Computed values

Au8Cu (I4/mmm) by MACE-MPA-0 (machine-learned potential) → average volume per atom 17.5 Å³/atom